* C (carbon) (Fd-3m), complex formed by a substitutional Mg dopant and a C vacancy, charge +1, spin 3/2, about C2h symmetry: DD-PBE0 on HSE06 geometries (remark: a state with opposed spins is lower; the ground state is unsure) net spin on all the C atoms 2.84 electrons, net spin on all the Mg atoms 0.15 electrons
* B substituting for Ru in amorphous Ru<sub>72</sub>B<sub>28</sub>, mean over sites: PBEsol on r2SCAN geometries (remark: not checked against measurements; a learned potential made the glass; some hops differ from the host atom's; only 2 sites gave a value; sites were chosen for an easy hop of the host's atom) binding energy to a neighbouring Ru vacancy (positive if they attract) 0.05 eV
* α-aluminum oxide, C-for-O substitution, charge -2: HSE06 (partly with r2SCAN force constants) + T-matrix (remark: not checked against measurements; the defect's scattering is probably a little low; a charged defect's resonance can depend on the cell's size; the change in the bonds probably reaches beyond the atoms calculated) lowest resonant phonon-scattering frequency (sharp or broad, from the scattering phase shifts) 6.2 THz
* gaseous IrCl(PF3)2, name: chlorobis(trifluorophosphine)iridium: binary-encounter-Bethe (BEB) theory on G0W0 levels//ωB97X-D3(BJ) (remark: not checked against measurements) peak total electron-impact ionization cross section 20.9 Å², electron energy at the peak of the ionization cross section 92 eV
* SiH<sub>4</sub>(ads) → SiH<sub>3</sub>(ads) + H(ads) on MoSi<sub>2</sub>(112) (tetragonal, Si termination, I precoverage 6.5 nm⁻²), 1.24 nm² cell: optB88-vdW//rev-vdW-DF2 (remark: the same calculation in rev-vdW-DF2 missed its lab check on clean surfaces' barriers; the surface itself rearranges; the layer has a lower arrangement that the search missed) activation barrier from the adsorbed reactant 1.39 eV
* bare, unpassivated (001) surface of the C54 polymorph of TiSi<sub>2</sub>, C atom (bonded to O and Mo; one of 3 alike) of intact adsorbed Mo(CO)6, coverage 0.64 per nm²: RPBE ΔSCF on r2SCAN+rVV10 geometries (remark: not checked against measurements; the thin slab distorts; the surface is metastable, as it has a lower form; at best metastable, as a reacted form is lower) core-level C 1s binding-energy shift (relative to C bonded to O and Mo in gaseous hexacarbonylmolybdenum, after adding the adsorbate-free surface's work function) -3.50 eV
* the gas-phase dissociation SbMe2(NEtMe) → SbMe2 + NEtMe: CCSD(T)//ωB97X-D3(BJ) (remark: not checked against measurements) bond dissociation energy at 0 K 2.28 eV
* 5-atom Mn cluster on hydroxylated monoclinic HfO<sub>2</sub>(-111), with 2.3 terminal OH and 2.3 bridging OH per nm²: r2SCAN+rVV10 (remark: this method missed its lab check; reactions weren't searched for, so a lower one may exist) energy of a form that breaks surface bonds, relative to the lowest intact form -0.95 eV
* trigonal LN, Fe-for-Nb substitution: HSE06 (remark: this charge state isn't settled) distance from the Fe atom to its nearest neighbour, O (charge -2) 1.93 Å, displacement of the Fe atom from the lattice site (charge -2) 0.01 Å, distance from the Fe atom to its nearest neighbour, O (charge -3) 2.01 Å, displacement of the Fe atom from the lattice site (charge -3) 0.10 Å, distance from the Fe atom to its nearest neighbour, O (charge -5) 1.99 Å, displacement of the Fe atom from the lattice site (charge -5) 0.09 Å
* a 2-atom Rh cluster on bare monoclinic ZrO2(-111), lowest form found, unreacted with the surface: PBEsol (remark: the same calculation in r2SCAN+rVV10 missed its lab check) energy per atom relative to the bulk metal 2.55 eV, binding energy per atom against free atoms (positive if bound) 4.12 eV
* adsorbate-free (100) surface of Si<sub>0.5</sub>Ge<sub>0.5</sub> with p(2×2)-ordered tilted dimers, surface Si atom (bonded to Si and Ge, and to 2 O of the adsorbate; 0.8 Å below the adsorbate-free surface's top heavy atom) beside reacted RuO4 (split into ORu (on Ge and Si), 2 × O (on Ge and Si) and O (on Si)), coverage 0.82 per nm²: r2SCAN on r2SCAN+rVV10 geometries (remark: one random arrangement of the alloy; other products may be lower) Bader charge of Si (ground state) 1.69 e, Bader charge of Si (with the core hole, counting its charge) 1.10 e
* gas-phase ligand exchange Ni(EtCp)2 + AlCl3 → Ni(EtCp)Cl + Al(EtCp)Cl2: transition-state theory with Eckart tunneling on ωB97M-V//ωB97X-D3(BJ) (remark: not checked against measurements; overstated, as the saddle lies below the reactants) log10 of the rate constant in cm³ molecule⁻¹ s⁻¹ (100 °C, high-pressure limit) -15.6, log10 of the rate constant in cm³ molecule⁻¹ s⁻¹ (200 °C, high-pressure limit) -14.1, log10 of the rate constant in cm³ molecule⁻¹ s⁻¹ (300 °C, high-pressure limit) -13.4, log10 of the rate constant in cm³ molecule⁻¹ s⁻¹ (400 °C, high-pressure limit) -13.5
* clean TiN(100), surface Ti atom (bonded to 5 N, and to N of the adsorbate; 0.1 Å below the adsorbate-free surface's top heavy atom; one of 2 alike) beside the adsorbed product of the step Zr(NEtMe)4 → Zr(NEtMe)3* + NEtMe*, coverage 0.86 per nm²: PBEsol ΔSCF on r2SCAN+rVV10 geometries (remark: its lab check passed, but had no case like this; the product may have lower forms) core-level Ti 2p3/2 binding-energy shift (relative to the substrate's own line) -0.07 eV
* GaN(10-10) surface with each top-layer Ga capped by one NH<sub>2</sub> and each top-layer N by one H, band of the rock of NH2 bonded to Ga (4 modes per cell) at the reacting site before the step N-H* + HfCl4 → N-HfCl3* + HCl, 1.0 nm² cell: rev-vdW-DF2 harmonic wavenumber (intensity-weighted mean) 843 cm-1
* gas-phase abstraction Rh(EtCp)(cod) + CH3 → Rh(cyclo[C(CH2CH2)CHCHCHCH])(cod) + CH4, cod: 1,5-cyclooctadiene: transition-state theory with Eckart tunneling on r2SCAN-D4//ωB97X-D3(BJ) (remark: not checked against measurements) log10 of the rate constant in cm³ molecule⁻¹ s⁻¹ (100 °C, high-pressure limit) -18.6, log10 of the rate constant in cm³ molecule⁻¹ s⁻¹ (200 °C, high-pressure limit) -17.7, log10 of the rate constant in cm³ molecule⁻¹ s⁻¹ (300 °C, high-pressure limit) -17.0, log10 of the rate constant in cm³ molecule⁻¹ s⁻¹ (400 °C, high-pressure limit) -16.5
* amorphous In-Ga oxide (In:Ga = 1:2), In atom (bonded to 5 O; 3.59 Å from the defect) at an O vacancy (charge 0; the missing O was bonded to 3 In and 1 Ga; nearest metals Ga at 1.8 Å, In at 2.0 Å, In at 2.0 Å, In at 2.8 Å and In at 3.6 Å): LAK on r2SCAN geometries (remark: such values missed their lab check, which had only other elements; a learned potential made the glass) quadrupole coupling C_Q of ¹¹⁵In 187 MHz